compound; functional; internal Hf-N bond length of the adsorbate [Å]
Hf(HF)NF3 on the mixed hafnium/nitrogen-terminated HfN (100) surface; rev-vdW-DF2; 1.88